Computed values

vdW-DF-C09 gives B2 nickel monoaluminide (space group Pm3̄m) a density of states within about 0.4 eV of the Fermi level of 0.447 states/eV per atom.

DFT-LDA gives YPd₂Si₂ (space group I4/mmm) a volume of 16.3 Å³ per atom.